Computed values

| Compound | Space group | System | Theory | Remark | Result |
|---|---|---|---|---|---|
| free pair of neutral technetium and cesium atoms | - | lowest-energy electronic solution found, vs. two non-interacting atoms | scalar-relativistic LDA | not checked against measurements | interaction energy (0.8 Å apart) 649.4 eV; interaction energy (0.9 Å apart) 412.0 eV; interaction energy (1 Å apart) 267.3 eV; interaction energy (1.1 Å apart) 173.4 eV; interaction energy (1.2 Å apart) 113.8 eV; interaction energy (1.3 Å apart) 74.22 eV |
| (100) surface of HfF4 with one extra HfF4 unit | - | ligand transfer F* + Si(CH3)4 → CH3* + SiF(CH3)3, which hands CH3 to the added Hf atom (originally bonded to 6 F), lateral cell area of 1.52 nm² | RPBE//r2SCAN+rVV10 | not checked against measurements | adsorption energy before reaction (negative if bound) 0.29 eV; reaction energy (from the separated reactants to the separated products) 0.83 eV; reaction energy (from the separated reactants to the adsorbed products, before desorption) 0.67 eV; desorption energy of the gaseous product 0.16 eV |
| Si32P4O74 supercell representing PSG with Si/P = 8 | - | one Kr atom, min.-energy site, 1 cell, d(center–nearest atom) = 3.08 Å in pristine glass, min. contact d(Kr···O) = 3.18 Å | rev-vdW-DF2 on r2SCAN+rVV10 geometries | not checked against measurements; the glass is a bond-switching model | solution energy (from the free gas, negative if bound) -0.21 eV |
| 3C-SiC | - | vacant Si site, 3C polytype, charge +1, spin 1/2, about C2v symmetry, nucleus: C with 3 Si at 1.84 to 1.85 Å, with the most spin, mean of 2 alike | HSE06 hybrid DFT | a lower, rearranged state exists; the state is in doubt; may be spin-contaminated | isotropic ¹³C hyperfine coupling a 97.9 MHz; axial ¹³C hyperfine coupling b (A∥ = a + 2b) 56.6 MHz; net spin on the atom (in its Voronoi cell) 0.678 electrons; net s spin on the atom (in its PAW sphere) 0.025 electrons; net p spin on the atom (in its PAW sphere) 0.326 electrons |
| free pair of neutral rubidium and rhenium atoms | - | interaction energy as a fraction of the bare internuclear repulsion, lowest state identified | scalar-relativistic r2SCAN | not checked against measurements; lacks spin-orbit coupling, which matters here | screening function (3 Å apart) -3.18e-05 |
| free pair of neutral germanium and strontium atoms | - | lowest electronic state found, head-on collision, vs. center-of-mass energy | scalar-relativistic CCSD(T) | not checked against measurements | distance of closest approach (at 1 eV) 2.269 Å; distance of closest approach (at 3 eV) 2.042 Å; distance of closest approach (at 10 eV) 1.704 Å; distance of closest approach (at 30 eV) 1.409 Å; distance of closest approach (at 100 eV) 1.100 Å; distance of closest approach (at 300 eV) 0.838 Å |
| Lu-doped layered hexagonal AlN (33.3% of cation sites, layers held flat) | - | lattice-matched in plane to wurtzite (0001), biaxially strained by +2%, one SQS supercell (Al32Lu16N48) | r2SCAN meta-GGA | not checked against measurements | energy relative to the wurtzite film 212.0 meV per formula unit |
| amorphous HfO2 with 6.7×10¹⁴ OH/cm² | - | reaction HfCl4 → HfCl3* + Cl* at a full inhibitor layer of trimethoxy(phenyl)silane (bound by SiPh(OMe)3 + H* → SiC8H11O2* + CH4O; 2.5 per nm²), cell footprint 1.19 nm², gas pressure set to 10 Pa | transition-state theory on HSE06-D3(BJ)//r2SCAN+rVV10 | not checked against measurements; an unconfirmed saddle; one patch of a glass that a learned potential made; the product can fall back, so it assumes a further step that takes 1 s; with estimated vibrations | log10 of the net rate per site in s⁻¹, ignoring competing reactions (150 °C) -20.5; log10 of the net rate per site in s⁻¹, ignoring competing reactions (250 °C) -19.2; log10 of the net rate per site in s⁻¹, ignoring competing reactions (350 °C) -18.2 |
| amorphous Ta2O5 with 4.7×10¹⁴ OH/cm² | - | reaction O-H* + HfCl4 → O-HfCl3* + HCl at a full inhibitor layer of (dimethylamino)trimethylsilane (bound by SiMe3(NMe2) + H* → SiC3H9* + C2H7N; 3.9 per nm²), less one molecule per cell,, cell footprint 1.27 nm², gas pressure set to 10 Pa | transition-state theory on optB88-vdW//r2SCAN+rVV10 | not checked against measurements; one patch of a glass that a learned potential made; the slab has a lower form; with estimated vibrations | log10 of the net rate per site in s⁻¹, ignoring competing reactions (150 °C) -1.4; log10 of the net rate per site in s⁻¹, ignoring competing reactions (250 °C) -1.3; log10 of the net rate per site in s⁻¹, ignoring competing reactions (350 °C) -1.1 |
| amorphous In-Ga-O with In:Ga = 1:1 | - | O atom (bonded to 1 In and 2 Ga at 1.81 to 2.24 Å), defect-free, melt-quenched sample 2 | HSE06 on r2SCAN geometries | such values missed their lab check; a learned potential made the glass | quadrupole coupling C_Q of ¹⁷O 5.17 MHz |
| AlN(0001) with three NH2 and one NH3 per four surface Al atoms | - | reaction Ru(tmm)(CO)3 → Ru(tmm)(CO)2* + CO (Ru(tmm)(CO)3 = tricarbonyl(trimethylenemethane)ruthenium), cell footprint 1.00 nm², gas pressure set to 10 Pa | transition-state theory on r2SCAN+rVV10 | this method missed its lab check on sticking probabilities; the polar slab has an unscreened field; the saddle may be that of another motion | log10 of the net rate per site in s⁻¹, ignoring competing reactions (150 °C) -15.6; log10 of the net rate per site in s⁻¹, ignoring competing reactions (250 °C) -12.6; log10 of the net rate per site in s⁻¹, ignoring competing reactions (350 °C) -10.5; log10 of the net rate per site in s⁻¹, ignoring competing reactions (450 °C) -9.0 |
| adlayer of atomic N on Al-terminated D023-ZrAl3(110) | - | simulation cell of 1.47 nm² in the surface plane | r2SCAN+rVV10//rev-vdW-DF2 | not checked against measurements; the surface itself rearranges; lies above a mixture of thinner and denser layers in rev-vdW-DF2 | mean formation energy per adsorbate (4.1 per nm², against N2(g)) -1.35 eV; mean formation energy per adsorbate (6.1 per nm², against N2(g)) -1.29 eV |
| gaseous AlMe(dmae) | - | name: (2-dimethylaminoethoxo)(methyl)aluminium | ωB97X-D3(BJ) | - | Hirshfeld charge on the Al atom 0.25 e; Hirshfeld charge on the methyl ligand -0.23 e; Hirshfeld charge on the 2-dimethylaminoethoxo ligand -0.03 e; Hirshfeld spin population on the Al atom 0.76; Hirshfeld spin population on the methyl ligand 0.11; Hirshfeld spin population on the 2-dimethylaminoethoxo ligand 0.13 |
| bare α-Al2O3(0001) | - | surface Al atom (bonded to 3 O, and to F of the adsorbate; 0.4 Å above the adsorbate-free surface's top heavy atom; one of 2 alike) beside reacted NF3 (split into NO (with O from the slab, with no bond to the surface) and 3 × F (on Al)), coverage 0.73 per nm² | r2SCAN ΔSCF on r2SCAN+rVV10 geometries | its lab check passed, but had no case like this; other products may be lower | core-level Al 2p3/2 binding-energy shift (relative to the substrate's own line) -0.52 eV; initial-state part of the Al 2p3/2 shift (relative to the substrate's own line) -1.07 eV; final-state (screening) part of the Al 2p3/2 shift (relative to the substrate's own line) 0.55 eV |
| the aqueous cleavage of the Ga-As bond of Ga(OH)2(H2O)-AsH2 (a cluster model of GaAs) by water | - | 3 further explicit waters, in pure water, hydrolysis | r2SCAN-D4/SMD//B3LYP-D4 | this method missed its lab check; the change with temperature is unreliable; rough, as its top isn't a saddle; the metal has fewer neighbors than in many solids, so may react far more easily than its film; the metal may hold too few waters; ωB97M-V's barriers on metals are below measured ones | log10 of the Eyring rate per bond in s⁻¹ (80 °C, in pure water) -1.9; log10 of the Eyring rate per bond in s⁻¹ (160 °C, in pure water) -0.4 |
| Al(acac)I2 adsorbed on Al/Sc-terminated Al3Sc(111) | - | acac: acetylacetonate | detailed balance with unit sticking on optB88-vdW//rev-vdW-DF2 | the same calculation in rev-vdW-DF2 missed its lab check on binding energies | log10 of the desorption rate constant in s⁻¹ (200 °C) -6.3; log10 of the desorption rate constant in s⁻¹ (300 °C) -1.8; log10 of the desorption rate constant in s⁻¹ (400 °C) 1.3 |
| interstitial B at the (110) twin boundary in MnP-type NiSi | - | one solute atom per 0.68 nm² | r2SCAN meta-GGA | not checked against measurements; the fracture surfaces are metastable | Rice-Wang change in the work of separation per solute atom (negative if embrittling) (solute at its most stable site on either fracture surface) -1.62 eV; change in the work of separation per area (solute at its most stable site on either fracture surface) -0.38 J/m²; free-surface segregation energy from an interstitial site in bulk NiSi (negative if bound) (solute at its most stable site on either fracture surface) -2.07 eV |
| near-interfacial V_O defect (neighbor substitution: 2 Hf → 2 La) in the all-amorphous HfO2/In2O3 heterostructure | - | z = 5.4 Å into amorphous HfO2, with z = 0 at interface 1 | HISS | one site in one model; the same calculation in HSE06 missed its lab check | transition level above valence band of amorphous In2O3 (+2/0) 1.59 eV |
| InGaZnO4 | P2/m | Ga-on-In antisite defect, Ga and Zn arranged in rows, 0 charge state, 6-fold oxygen-coordinated In site, bond lengths 2.17 to 2.23 Å | r2SCAN meta-GGA | such values missed their lab check, which had only other elements | initial-state Ga 2p binding-energy shift from the perfect crystal (one atom 0.0 Å from the defect's centre) 0.04 eV; initial-state In 3d binding-energy shift from the perfect crystal (mean over 2 atoms 3.2 Å from the defect's centre) 0.07 eV; initial-state In 3d binding-energy shift from the perfect crystal (mean over 4 atoms 3.3 Å from the defect's centre) 0.05 eV; initial-state Zn 2p binding-energy shift from the perfect crystal (mean over 2 atoms 3.5 Å from the defect's centre) 0.04 eV |
| gaseous CrO2Cl⁻ | - | triplet, anion of: chlorodioxochromium | r2SCAN-D4//ωB97X-D3(BJ) | the singlet is spin-contaminated, so the true gap is probably about twice this | electronic energy of the singlet relative to the triplet 0.22 eV |
| the reaction SiCl3N(CH3)2* → N(CH3)2* + SiCl3* on Si-terminated C49-TiSi2(021) (axes a < c < b) | - | - | rev-vdW-DF2 | this method missed its lab check; only an estimate, as no saddle converged | activation barrier from the adsorbed reactant 1.66 eV; energy of the transition state relative to the gas-phase reactant 0.97 eV |
| a free-standing (011) film of 6 cation layers cut from monoclinic (P21/c) ZrO2 | - | bare | r2SCAN+rVV10 | not checked against measurements; the k-mesh can miss a band edge | ionisation energy (mean of both faces) 6.29 eV; electron affinity (mean of both faces) 2.09 eV; theoretical band gap (counting any surface states) 4.2 eV |
| Si(110)-H surface with 3.2 nm⁻² of additional adsorbed H on top of one H per top Si atom | - | removal of one surface atom as SiH3(g), lateral cell area of 1.25 nm² | HSE06//r2SCAN+rVV10 | not checked against measurements; a rebuilt layer, which a real surface needn't reach; an upper bound | removal energy (at the easiest site found, with any ligands taken from the surface) 2.88 eV |
| an isolated pair of neutral Y and Cd atoms | - | lowest electronic state found, positive if the Cd end is positive | scalar-relativistic r2SCAN | - | dipole moment (1.3 Å apart) -6.56 D; dipole moment (1.4 Å apart) -6.67 D; dipole moment (1.5 Å apart) -6.62 D; dipole moment (1.6 Å apart) -3.17 D; dipole moment (1.8 Å apart) -2.76 D; dipole moment (2 Å apart) -2.35 D |